Relaxed structures from a DFT study of these cases:
- tetrakis(dimethylamido)zirconium adsorbed on a full inhibitor layer of butanethiol (bound by BuSH + OH* → C4H9S* + H2O; 3.0 per nm²) on hydroxylated monoclinic ZrO2(-111), with 4.5 bridging OH per nm²
- the reaction O-H* + Zr(NMe2)4 → O-Zr(NMe2)3* + HNMe2 (Zr(NMe2)4 = tetrakis(dimethylamido)zirconium) at a full inhibitor layer of butanethiol (bound by BuSH + OH* → C4H9S* + H2O; 3.0 per nm²) on hydroxylated monoclinic ZrO2(-111), with 4.5 bridging OH per nm²
- the reaction [C4H9S]* + Zr(NMe2)4 → NMe2* + [C4H9S]Zr(NMe2)3 (Zr(NMe2)4 = tetrakis(dimethylamido)zirconium) at a full inhibitor layer of butanethiol (bound by BuSH + OH* → C4H9S* + H2O; 3.0 per nm²) on hydroxylated monoclinic ZrO2(-111), with 4.5 bridging OH per nm²
- tetrakis(dimethylamido)zirconium adsorbed on a full inhibitor layer of butanethiol (bound by BuSH + OH* → C4H9S* + H2O; 3.0 per nm²), less one molecule per cell, on hydroxylated monoclinic ZrO2(-111), with 4.5 bridging OH per nm²
- the reaction O-H* + Zr(NMe2)4 → O-Zr(NMe2)3* + HNMe2 (Zr(NMe2)4 = tetrakis(dimethylamido)zirconium) at a full inhibitor layer of butanethiol (bound by BuSH + OH* → C4H9S* + H2O; 3.0 per nm²), less one molecule per cell, on hydroxylated monoclinic ZrO2(-111), with 4.5 bridging OH per nm²
- the reaction Zr(NMe2)4 → Zr(NMe2)3* + NMe2* (Zr(NMe2)4 = tetrakis(dimethylamido)zirconium) at a full inhibitor layer of butanethiol (bound by BuSH + OH* → C4H9S* + H2O; 3.0 per nm²), less one molecule per cell, on hydroxylated monoclinic ZrO2(-111), with 4.5 bridging OH per nm²
- the reaction Zr(NMe2)4 → Zr(NMe2)4* (between the inhibitors; Zr(NMe2)4 = tetrakis(dimethylamido)zirconium) at a full inhibitor layer of butanethiol (bound by BuSH + OH* → C4H9S* + H2O; 3.0 per nm²), less one molecule per cell, on hydroxylated monoclinic ZrO2(-111), with 4.5 bridging OH per nm²
- the reaction [C4H9S]* + Zr(NMe2)4 → NMe2* + [C4H9S]Zr(NMe2)3 (Zr(NMe2)4 = tetrakis(dimethylamido)zirconium) at a full inhibitor layer of butanethiol (bound by BuSH + OH* → C4H9S* + H2O; 3.0 per nm²), less one molecule per cell, on hydroxylated monoclinic ZrO2(-111), with 4.5 bridging OH per nm²

They can include metastable forms and reference structures, such as a clean host or a free molecule. Learned potentials proposed many of the starting structures, and made any amorphous part.

A slab (C24H68N4O74S4Zr37), relaxed in r2SCAN+rVV10 with the first 45 atoms held:
211
Lattice="11.9703 0 0 -4.9808 11.1149 0 0 0 32.5" pbc="T T F"
H 0.136 2.003 6.001
H 6.455 5.707 6.001
H 0.808 9.414 6
H 7.439 2.711 6.131
H 1.79 6.416 6.131
H -3.862 10.115 6.135
O -0.314 2.757 6.399
O 6.005 6.461 6.4
O 0.357 10.167 6.4
O 7.946 3.331 6.665
O 2.297 7.037 6.664
O -3.355 10.739 6.665
O 10.665 0.424 7.316
O 5.014 4.129 7.315
O -0.636 7.834 7.316
O 4.149 0.677 7.63
O 8.146 0.699 7.563
Zr 9.684 2.355 7.648
O -1.501 4.382 7.631
O 2.496 4.404 7.561
Zr 4.033 6.059 7.648
O -3.155 8.109 7.562
O 4.819 8.087 7.63
Zr -1.617 9.764 7.648
Zr 3.741 2.632 8.046
Zr -1.91 6.337 8.046
Zr 4.411 10.042 8.046
Zr 6.226 0.108 8.101
Zr 0.575 3.813 8.1
Zr 6.894 7.518 8.101
O 1.751 2.014 8.175
O 8.07 5.719 8.178
O 2.42 9.424 8.178
Zr 0.501 0.4 8.405
Zr 6.821 4.106 8.405
Zr 1.17 7.811 8.405
O 5.89 2.14 8.743
O 0.24 5.845 8.743
O 6.559 9.55 8.743
O -0.659 2.231 9.026
O 5.661 5.936 9.027
O 0.01 9.641 9.027
O 8.57 3.07 9.241
O 2.919 6.775 9.241
O -2.731 10.48 9.241
O 3.799 2.997 9.992
O -1.851 6.723 9.973
O 4.459 10.407 9.99
O 6.685 0.189 10.33
O 1.03 3.89 10.308
O 7.339 7.601 10.312
O 0.243 0.318 10.54
O 6.562 4.011 10.547
O 0.913 7.728 10.543
Zr -0.091 5.736 10.841
Zr 6.223 9.438 10.841
Zr 5.561 2.034 10.856
O -1.404 4.166 11.037
O 4.257 0.467 11.061
O 4.92 7.866 11.067
Zr -0.276 2.329 11.162
Zr 6.04 6.038 11.187
Zr 0.398 9.741 11.192
Zr 8.625 3.542 11.253
Zr 2.97 7.244 11.271
Zr -2.68 10.972 11.258
O 9.733 1.717 11.4
O 4.087 5.43 11.411
O -1.557 9.152 11.423
Zr 8.425 0.144 11.593
Zr 2.774 3.862 11.573
Zr -2.875 7.576 11.554
O 1.8 1.874 11.879
O 8.113 5.569 11.852
O 2.468 9.253 11.891
O 7.303 1.986 12.126
O 1.652 5.699 12.076
O -4.003 9.416 12.075
O -1.12 6.621 12.399
O 5.21 10.308 12.438
O 4.576 2.945 12.456
O -0.218 2.766 13.169
O 6.071 6.422 13.229
O 0.47 10.209 13.228
O 8.952 3.637 13.433
O -2.353 11.08 13.431
O 3.332 7.321 13.517
O -3.209 7.458 13.635
O 8.078 0.002 13.702
O 2.468 3.78 13.667
Zr 1.503 1.777 14.032
Zr 7.861 5.459 13.991
Zr 2.23 9.129 14.044
O 0.907 7.579 14.223
O 0.243 0.181 14.303
Zr 7.749 2.05 14.31
Zr 2.063 5.755 14.32
Zr -1.096 6.995 14.346
Zr -3.565 9.477 14.286
Zr 4.578 3.322 14.405
O 6.592 3.867 14.429
Zr 5.244 10.663 14.382
O 0.101 5.174 14.596
O 5.794 1.468 14.73
O 9.803 1.525 14.728
Zr -1.301 3.601 14.746
Zr -0.666 11.043 14.745
O 6.475 8.896 14.752
O -1.512 8.973 14.777
Zr 5.065 7.267 14.91
O 4.087 5.3 15.013
O 3.312 1.824 15.102
O -2.335 5.481 15.1
O 4.002 9.129 15.172
O 6.944 6.381 15.64
O 0.442 2.692 15.703
H 0.949 3.258 16.296
H 7.481 6.84 16.291
S 0.999 9.79 16.338
H 7.502 0.553 16.495
H -0.102 7.408 16.533
S -2.745 10.341 16.614
S 8.953 2.853 16.707
H 5.616 5.109 16.892
S 1.927 6.245 16.915
H 0.239 0.526 17.044
H -0.422 5.712 17.039
H 5.652 2.285 17.225
C 0.168 6.61 17.244
C 2.092 10.954 17.199
H 4.493 0.962 17.305
H 8.272 5.075 17.266
N 4.897 7.072 17.354
H 6.827 8.077 17.444
H 1.695 1.367 17.547
H 5.407 9.103 17.506
C 1.198 0.393 17.552
H 2.916 10.357 17.595
C 8.269 4.129 17.807
C 5.359 5.725 17.751
C 5.799 8.135 17.83
C 5.243 1.512 17.887
H 7.228 3.86 18.006
H -1.821 8.386 18.026
C 6.361 0.581 18.315
H 4.565 5.138 18.268
H 6.21 5.762 18.432
H -2.25 6.717 18.355
H 1.769 4.114 18.475
C -0.161 7.16 18.617
C -1.631 7.551 18.706
H 3.808 2.876 18.779
H 0.46 8.044 18.799
H 7.111 1.174 18.851
H -1.879 4.42 18.923
H 5.907 8.147 18.923
H -4.33 9.991 18.979
C -3.979 11.03 18.981
H 0.983 10.961 19.025
C 4.558 2.146 19.084
C 9.023 4.261 19.123
Zr 3.464 6.964 19.176
H 10.989 0.673 19.303
H 0.086 6.423 19.386
H 4.565 9.941 19.392
C 1.613 4.267 19.543
H -3.011 11.016 19.495
H 0.277 1.837 19.636
H 9.239 2.178 19.616
H 8.668 5.172 19.625
H 4.058 1.388 19.694
H 5.285 2.656 19.721
H 0.524 4.316 19.72
C 0.013 0.78 19.753
H 3.161 10.88 19.899
N 2.281 5.461 20.002
N 2.901 8.783 19.995
C 8.849 3.09 20.079
H 1.974 3.378 20.082
C -2.041 7.938 20.119
C 3.733 9.967 20.097
H 7.777 2.924 20.241
H -3.092 8.229 20.167
H -1.449 8.785 20.478
H 4.604 4.512 20.588
H 6.324 4.949 20.644
N 4.957 6.579 20.605
H -1.889 7.109 20.818
H 1.212 9.76 20.816
H 1.179 8.001 20.939
C 5.314 5.233 20.992
H 5.57 8.546 21.042
C 1.835 8.869 20.98
H 6.863 7.343 21.13
H 4.153 10.076 21.108
C -0.028 0.416 21.231
H -1.359 3.466 21.288
C 5.789 7.517 21.321
C 9.532 3.343 21.415
C 2.104 5.567 21.442
H 6.76 10.465 21.365
H 0.932 0.628 21.707
H 1.043 5.713 21.704
H 11.173 0.973 21.767
H 9.148 4.255 21.88
H 2.675 6.4 21.855
H 2.439 4.65 21.951
H 2.24 8.943 22.001
H 9.37 2.521 22.114
H 5.318 5.122 22.088
H 5.65 7.434 22.412

A molecule (C10H27N3SZr), relaxed in r2SCAN+rVV10:
42
C10H27N3SZr
C -3.303 2.216 -3.145
C -2.98 0.943 -2.374
C -1.54 0.487 -2.583
C -1.21 -0.774 -1.802
S 0.531 -1.327 -2.021
H -2.65 3.035 -2.834
H -3.16 2.07 -4.218
H -4.335 2.532 -2.985
H -3.664 0.142 -2.677
H -3.154 1.105 -1.305
H -1.352 0.307 -3.646
H -0.853 1.281 -2.277
H -1.854 -1.604 -2.103
H -1.443 -0.6 -0.736
Zr 0.875 -0.625 0.32
C -1.37 -2.637 1.432
N -0.32 -1.664 1.622
C 0.048 -1.518 3.018
H -2.296 -2.339 1.946
H -1.596 -2.757 0.371
H -1.084 -3.623 1.826
H 0.38 -2.471 3.458
H -0.792 -1.149 3.623
H 0.87 -0.801 3.13
C 3.933 0.014 0.979
N 2.838 -0.913 0.819
C 3.219 -2.273 1.149
H 3.614 1.03 0.74
H 4.777 -0.241 0.323
H 4.314 0.015 2.011
H 2.369 -2.955 1.034
H 4.021 -2.639 0.493
H 3.574 -2.357 2.187
C -0.404 2.1 1.36
N 0.499 1.376 0.495
C 1.215 2.249 -0.412
H -0.918 1.414 2.035
H 0.128 2.844 1.97
H -1.168 2.643 0.782
H 1.855 1.669 -1.087
H 0.53 2.836 -1.042
H 1.857 2.96 0.128

A slab (C20H60N4O75S3Zr37), relaxed in r2SCAN+rVV10 with the first 45 atoms held:
199
Lattice="11.9703 0 0 -4.9808 11.1149 0 0 0 30" pbc="T T F"
H 0.136 2.003 6.001
H 6.455 5.707 6.001
H 0.808 9.414 6
H 7.439 2.711 6.131
H 1.79 6.416 6.131
H -3.862 10.115 6.135
O -0.314 2.757 6.399
O 6.005 6.461 6.4
O 0.357 10.167 6.4
O 7.946 3.331 6.665
O 2.297 7.037 6.664
O -3.355 10.739 6.665
O 10.665 0.424 7.316
O 5.014 4.129 7.315
O -0.636 7.834 7.316
O 4.149 0.677 7.63
O 8.146 0.699 7.563
Zr 9.684 2.355 7.648
O -1.501 4.382 7.631
O 2.496 4.404 7.561
Zr 4.033 6.059 7.648
O -3.155 8.109 7.562
O 4.819 8.087 7.63
Zr -1.617 9.764 7.648
Zr 3.741 2.632 8.046
Zr -1.91 6.337 8.046
Zr 4.411 10.042 8.046
Zr 6.226 0.108 8.101
Zr 0.575 3.813 8.1
Zr 6.894 7.518 8.101
O 1.751 2.014 8.175
O 8.07 5.719 8.178
O 2.42 9.424 8.178
Zr 0.501 0.4 8.405
Zr 6.821 4.106 8.405
Zr 1.17 7.811 8.405
O 5.89 2.14 8.743
O 0.24 5.845 8.743
O 6.559 9.55 8.743
O -0.659 2.231 9.026
O 5.661 5.936 9.027
O 0.01 9.641 9.027
O 8.57 3.07 9.241
O 2.919 6.775 9.241
O -2.731 10.48 9.241
O 3.802 3.011 9.992
O -1.849 6.732 9.969
O 4.466 10.409 9.99
O 6.684 0.195 10.324
O 1.033 3.887 10.306
O 7.341 7.609 10.315
O 0.249 0.32 10.541
O 6.557 4.013 10.547
O 0.913 7.723 10.547
Zr -0.089 5.731 10.833
Zr 6.225 9.444 10.843
Zr 5.553 2.04 10.864
O 4.245 0.469 11.027
O -1.405 4.164 11.019
O 4.917 7.873 11.061
Zr -0.275 2.333 11.162
Zr 6.037 6.042 11.188
Zr 0.398 9.743 11.173
Zr 8.623 3.548 11.252
Zr 2.97 7.25 11.283
Zr -2.675 10.973 11.261
O 9.736 1.727 11.407
O 4.091 5.43 11.43
O -1.555 9.147 11.433
Zr 8.425 0.154 11.583
Zr 2.781 3.854 11.581
Zr -2.881 7.577 11.551
O 8.108 5.572 11.846
O 1.799 1.874 11.888
O 2.472 9.263 11.887
O 7.303 1.994 12.12
O 1.649 5.68 12.079
O -4.002 9.424 12.1
O -1.155 6.572 12.388
O 5.242 10.34 12.436
O 4.553 2.917 12.475
O -0.201 2.797 13.171
O 6.085 6.47 13.222
O 0.477 10.281 13.17
O 8.969 3.638 13.434
O -2.34 11.087 13.445
O 3.328 7.315 13.502
O -3.22 7.467 13.64
O 8.086 0.039 13.665
O 2.478 3.79 13.692
Zr 1.518 1.785 14.04
Zr 7.859 5.465 13.987
Zr 2.192 9.163 14.034
O 0.877 7.588 14.051
Zr 7.739 2.055 14.295
O 6.577 3.872 14.291
Zr 2.061 5.779 14.294
Zr -1.088 7.003 14.312
Zr -3.542 9.48 14.297
O 0.277 0.18 14.38
Zr 4.572 3.338 14.442
Zr 5.255 10.685 14.378
Zr -1.301 3.617 14.75
O 0.134 5.191 14.696
O -1.494 8.971 14.728
Zr -0.616 11.035 14.744
O 5.805 1.52 14.786
O 9.776 1.527 14.8
O 6.512 8.899 14.82
Zr 5.079 7.298 14.902
O 4.013 9.159 15.041
O 3.323 1.795 15.099
O 4.033 5.331 15.107
O -2.324 5.503 15.07
O 0.396 2.635 15.725
O 6.834 6.234 15.659
O 1.094 10.031 15.681
H 0.099 1.971 16.357
H 7.334 6.619 16.383
H -0.2 7.853 16.474
H 5.726 4.191 16.609
H 1.172 9.66 16.564
S 8.988 3.035 16.75
S 1.979 6.942 16.741
S -2.449 10.295 16.674
H 4.67 2.728 16.87
H -0.268 6.139 17.012
H 11.696 0.045 17.223
H 9.037 5.374 17.222
C 0.206 7.109 17.176
H 1.858 1.419 17.278
C 5.362 3.458 17.336
N 4.937 7.542 17.331
H 3.453 9.064 17.296
H 1.755 4.125 17.444
H 5.108 9.667 17.368
H 6.234 2.86 17.639
H 7.022 8.015 17.564
C 8.585 4.525 17.738
H 7.504 4.657 17.725
C 4.435 8.87 17.715
C 1.775 0.441 17.757
C 6.222 7.423 18.043
C 0.344 0.08 18.132
H 6.548 6.383 18.126
H -0.104 9.706 18.11
H 0.227 4.331 18.298
C 1.3 4.11 18.441
N 4.73 4.113 18.453
Zr 3.656 5.887 18.533
H 7.33 10.17 18.518
C -0.081 7.616 18.583
H 2.389 0.476 18.663
H -0.514 1.979 18.72
H -1.169 7.564 18.721
H 1.458 9.124 18.705
H 1.367 3.079 18.809
C 0.372 9.046 18.844
H 4.385 8.962 18.807
H 9.614 0.346 18.986
H 3.748 2.349 19.118
H 6.135 7.804 19.068
C -0.298 1.005 19.166
H -1.84 4.172 19.203
C 9.07 4.448 19.178
N 1.953 5.022 19.35
H 0.372 6.934 19.306
C 4.434 3.128 19.485
H 8.323 2.485 19.611
H 9.004 5.457 19.611
C 10.389 0.431 19.75
H 5.353 2.621 19.812
H 0.423 1.185 19.973
C 8.265 3.489 20.041
H 7.21 3.784 19.992
C -0.006 9.525 20.24
H 5.583 10.549 20.165
N 4.163 6.72 20.33
H 2.563 8.075 20.261
H 3.974 3.595 20.357
H -1.092 9.526 20.361
H 0.354 10.539 20.426
H 10.001 1.064 20.549
C 1.394 4.923 20.67
H 0.314 5.153 20.688
H 5.789 5.464 20.74
C 3.396 7.794 20.913
H 0.41 8.873 21.012
H 1.495 3.9 21.074
H 4.004 8.697 21.081
C 5.214 6.263 21.212
H 1.897 5.603 21.357
C 8.733 3.476 21.489
H 5.912 7.077 21.461
H 9.792 3.216 21.555
H 8.611 4.461 21.947
H 2.969 7.509 21.887
H 8.174 2.757 22.091
H 4.811 5.882 22.163

A slab (C20H60N4O75S3Zr37), relaxed in r2SCAN+rVV10 with the first 45 atoms held:
199
Lattice="11.9703 0 0 -4.9808 11.1149 0 0 0 30" pbc="T T F"
H 0.136 2.003 6.001
H 6.455 5.707 6.001
H 0.808 9.414 6
H 7.439 2.711 6.131
H 1.79 6.416 6.131
H -3.862 10.115 6.135
O -0.314 2.757 6.399
O 6.005 6.461 6.4
O 0.357 10.167 6.4
O 7.946 3.331 6.665
O 2.297 7.037 6.664
O -3.355 10.739 6.665
O 10.665 0.424 7.316
O 5.014 4.129 7.315
O -0.636 7.834 7.316
O 4.149 0.677 7.63
O 8.146 0.699 7.563
Zr 9.684 2.355 7.648
O -1.501 4.382 7.631
O 2.496 4.404 7.561
Zr 4.033 6.059 7.648
O -3.155 8.109 7.562
O 4.819 8.087 7.63
Zr -1.617 9.764 7.648
Zr 3.741 2.632 8.046
Zr -1.91 6.337 8.046
Zr 4.411 10.042 8.046
Zr 6.226 0.108 8.101
Zr 0.575 3.813 8.1
Zr 6.894 7.518 8.101
O 1.751 2.014 8.175
O 8.07 5.719 8.178
O 2.42 9.424 8.178
Zr 0.501 0.4 8.405
Zr 6.821 4.106 8.405
Zr 1.17 7.811 8.405
O 5.89 2.14 8.743
O 0.24 5.845 8.743
O 6.559 9.55 8.743
O -0.659 2.231 9.026
O 5.661 5.936 9.027
O 0.01 9.641 9.027
O 8.57 3.07 9.241
O 2.919 6.775 9.241
O -2.731 10.48 9.241
O 3.802 3.01 9.992
O -1.848 6.733 9.969
O 4.465 10.411 9.989
O 6.684 0.196 10.325
O 1.034 3.887 10.306
O 7.341 7.61 10.315
O 0.249 0.319 10.541
O 6.557 4.013 10.546
O 0.913 7.723 10.547
Zr -0.09 5.731 10.833
Zr 6.227 9.444 10.843
Zr 5.554 2.039 10.863
O 4.245 0.469 11.024
O -1.405 4.163 11.011
O 4.917 7.874 11.057
Zr -0.276 2.333 11.161
Zr 6.037 6.042 11.188
Zr 0.398 9.744 11.176
Zr 8.623 3.549 11.252
Zr 2.97 7.254 11.283
Zr -2.674 10.972 11.263
O 9.737 1.727 11.406
O 4.09 5.431 11.428
O -1.555 9.145 11.432
Zr 8.424 0.154 11.585
Zr 2.781 3.854 11.579
Zr -2.882 7.574 11.552
O 8.107 5.572 11.846
O 1.8 1.872 11.888
O 2.469 9.267 11.886
O 7.303 1.996 12.118
O 1.649 5.681 12.081
O -4 9.423 12.104
O -1.16 6.563 12.39
O 5.24 10.337 12.434
O 4.556 2.921 12.476
O -0.193 2.815 13.167
O 6.086 6.471 13.221
O 0.474 10.286 13.174
O 8.969 3.645 13.432
O -2.335 11.087 13.449
O 3.322 7.32 13.494
O -3.217 7.464 13.643
O 8.079 0.036 13.669
O 2.475 3.791 13.688
Zr 1.52 1.787 14.04
Zr 7.862 5.464 13.992
O 0.869 7.59 14.044
Zr 2.187 9.165 14.036
Zr 7.739 2.055 14.299
O 6.577 3.874 14.307
Zr 2.059 5.781 14.279
Zr -1.095 6.997 14.316
Zr -3.537 9.482 14.301
O 0.281 0.18 14.372
Zr 4.571 3.341 14.44
Zr 5.259 10.68 14.375
Zr -1.299 3.617 14.745
O 0.134 5.199 14.706
O -1.499 8.967 14.744
O 5.802 1.523 14.795
O 9.796 1.527 14.75
O 6.517 8.899 14.817
Zr -0.614 11.04 14.754
Zr 5.081 7.297 14.9
O 4.013 9.152 15.032
O 3.322 1.803 15.098
O 4.033 5.339 15.081
O -2.331 5.498 15.091
O 0.392 2.637 15.725
O 6.84 6.24 15.661
O 1.089 10.034 15.696
H 0.103 1.974 16.362
H 7.348 6.634 16.374
H -0.258 7.736 16.433
H 1.113 9.558 16.531
S 8.972 2.938 16.695
H 5.595 4.253 16.671
S 1.987 7.01 16.731
S -2.434 10.324 16.687
H 4.515 2.826 16.991
H 11.723 0.067 17.227
H -0.194 6.101 17.171
C 0.225 7.108 17.197
H 5.21 9.685 17.242
H 1.88 1.456 17.285
N 4.945 7.57 17.33
H 3.527 9.16 17.341
C 5.233 3.55 17.429
H 1.621 4.183 17.523
H 9.105 5.183 17.532
H 7.456 4.579 17.579
H 7.034 7.984 17.63
H 6.096 2.944 17.739
C 4.535 8.937 17.684
C 1.796 0.479 17.766
C 8.49 4.317 17.789
C 0.363 0.123 18.14
H 6.515 6.327 18.068
C 6.214 7.374 18.054
H -2.17 7.775 18.114
H 0.125 8.867 18.443
C 1.224 4.172 18.544
H 0.129 4.307 18.46
N 4.638 4.26 18.537
C -0.057 7.788 18.528
Zr 3.573 6.041 18.602
H 7.343 10.222 18.551
H 2.41 0.517 18.671
H -0.458 2.05 18.661
H 4.586 9.082 18.767
H 9.624 0.454 18.907
H 1.386 3.164 18.947
C -1.502 7.545 18.953
C -0.284 1.082 19.138
H 6.119 7.689 19.102
H -1.62 6.478 19.175
H 3.837 2.462 19.336
C 8.651 3.937 19.254
H 0.619 7.395 19.29
H 8.217 2.944 19.421
N 1.846 5.172 19.379
H 9.718 3.845 19.495
C 4.426 3.34 19.644
C 10.369 0.567 19.698
H 2.542 8.534 19.863
H -1.833 9.447 19.92
H 0.418 1.264 19.96
H 5.386 2.968 20.035
H 6.906 4.935 19.974
H 8.328 5.951 19.958
C 7.98 4.938 20.187
C -1.902 8.383 20.157
H 5.523 10.711 20.182
H 9.962 1.259 20.438
N 3.924 7.027 20.357
H 3.892 3.824 20.464
H -2.93 8.177 20.467
H 0.16 5.467 20.633
C 1.232 5.202 20.68
C 3.166 8.209 20.702
H -1.248 8.184 21.01
H 3.821 9.053 20.965
H 1.281 4.215 21.173
H 5.273 5.654 21.192
H 1.731 5.923 21.328
C 4.748 6.574 21.454
H 2.501 8.032 21.561
C 8.229 4.629 21.656
H 5.51 7.323 21.723
H 7.878 3.625 21.909
H 9.297 4.671 21.888
H 7.718 5.337 22.311
H 4.151 6.379 22.358

A slab (C12H36O75S3Zr36), relaxed in r2SCAN+rVV10 with the first 45 atoms held:
162
Lattice="11.9703 0 0 -4.9808 11.1149 0 0 0 27.5" pbc="T T F"
H 0.136 2.003 6.001
H 6.455 5.707 6.001
H 0.808 9.414 6
H 7.439 2.711 6.131
H 1.79 6.416 6.131
H -3.862 10.115 6.135
O -0.314 2.757 6.399
O 6.005 6.461 6.4
O 0.357 10.167 6.4
O 7.946 3.331 6.665
O 2.297 7.037 6.664
O -3.355 10.739 6.665
O 10.665 0.424 7.316
O 5.014 4.129 7.315
O -0.636 7.834 7.316
O 4.149 0.677 7.63
O 8.146 0.699 7.563
Zr 9.684 2.355 7.648
O -1.501 4.382 7.631
O 2.496 4.404 7.561
Zr 4.033 6.059 7.648
O -3.155 8.109 7.562
O 4.819 8.087 7.63
Zr -1.617 9.764 7.647
Zr 3.741 2.632 8.046
Zr -1.91 6.337 8.046
Zr 4.411 10.042 8.046
Zr 6.226 0.108 8.101
Zr 0.575 3.813 8.1
Zr 6.894 7.518 8.101
O 1.751 2.014 8.175
O 8.07 5.719 8.178
O 2.42 9.424 8.178
Zr 0.501 0.4 8.405
Zr 6.821 4.106 8.405
Zr 1.17 7.811 8.405
O 5.89 2.14 8.743
O 0.24 5.845 8.743
O 6.559 9.55 8.743
O -0.659 2.231 9.026
O 5.661 5.936 9.027
O 0.01 9.641 9.027
O 8.57 3.07 9.241
O 2.919 6.775 9.241
O -2.731 10.48 9.241
O 3.802 3.015 9.991
O -1.858 6.725 9.976
O 4.466 10.417 9.992
O 6.685 0.192 10.325
O 1.029 3.882 10.304
O 7.349 7.604 10.31
O 0.249 0.318 10.545
O 6.563 4.015 10.539
O 0.91 7.73 10.543
Zr -0.091 5.731 10.839
Zr 6.224 9.441 10.845
Zr 5.557 2.035 10.857
O 4.248 0.47 11.032
O -1.406 4.164 11.03
O 4.915 7.873 11.035
Zr 6.045 6.032 11.139
Zr -0.273 2.332 11.168
Zr 0.398 9.745 11.181
Zr 8.624 3.546 11.263
Zr 2.96 7.253 11.273
Zr -2.676 10.973 11.265
O 9.738 1.724 11.418
O 4.103 5.434 11.431
O -1.557 9.149 11.432
Zr 8.424 0.151 11.593
Zr 2.774 3.866 11.581
Zr -2.876 7.571 11.568
O 1.8 1.877 11.893
O 8.1 5.565 11.881
O 2.463 9.268 11.896
O 7.301 1.995 12.116
O 1.649 5.686 12.052
O -3.997 9.417 12.101
O -1.139 6.599 12.405
O 5.23 10.312 12.449
O 4.562 2.926 12.462
O -0.204 2.796 13.176
O 6.117 6.541 13.16
O 0.479 10.269 13.191
O 8.965 3.651 13.445
O 3.314 7.331 13.457
O -2.329 11.094 13.451
O 8.095 0.032 13.688
O 2.476 3.783 13.693
O -3.22 7.459 13.666
Zr 7.863 5.476 14.037
Zr 1.523 1.794 14.052
Zr 2.195 9.167 14.058
O 0.901 7.58 14.159
Zr 7.745 2.058 14.324
O 6.579 3.905 14.333
Zr -1.081 6.991 14.345
Zr -3.531 9.489 14.3
O 0.28 0.181 14.369
Zr 4.579 3.328 14.412
Zr 2.063 5.768 14.351
Zr 5.259 10.674 14.394
O 0.103 5.172 14.636
Zr 5.07 7.277 14.691
O -1.486 8.97 14.731
O 5.805 1.526 14.785
O 9.81 1.524 14.781
Zr -1.308 3.605 14.754
O 6.513 8.898 14.786
Zr -0.615 11.03 14.768
O 4.142 5.345 14.956
O 3.331 1.801 15.116
O -2.347 5.502 15.123
O 4.02 9.127 15.108
O 0.384 2.648 15.735
O 6.734 6.34 15.728
O 1.094 10.021 15.714
H 7.25 6.931 16.285
H 0.126 1.986 16.385
H 0.051 7.586 16.52
H 1.132 9.603 16.579
S 8.799 2.934 16.656
S -2.467 10.283 16.672
S 2.177 6.455 16.811
H 11.66 0.062 17.032
H -0.127 5.928 17.155
C 0.45 6.854 17.244
H 1.838 1.399 17.312
H 8.495 5.215 17.282
H 6.98 4.326 17.405
C 8.047 4.281 17.627
C 1.699 0.404 17.741
C 0.235 0.068 17.989
H -1.805 7.853 18.21
H 9.484 0.507 18.413
H 7.156 10.156 18.365
H -0.487 2.028 18.55
C 0.263 7.444 18.634
H 2.24 0.39 18.691
H 0.656 8.468 18.661
C -0.454 1.015 18.968
C -1.21 7.438 19.032
C 8.289 4.113 19.119
H -1.533 6.398 19.161
C 10.106 0.556 19.31
H 9.368 4.056 19.306
H 0.853 6.872 19.356
H 7.867 3.163 19.462
H 8.058 6.215 19.506
H 6.602 5.277 19.773
H 5.141 10.68 19.771
H 0.15 1.081 19.88
C 7.688 5.268 19.916
H 9.62 1.244 20.003
H -1.242 9.288 20.151
C -1.487 8.234 20.3
H -2.538 8.172 20.591
H -0.888 7.868 21.138
C 8.019 5.189 21.399
H 9.1 5.222 21.559
H 7.65 4.258 21.834
H 7.575 6.017 21.956
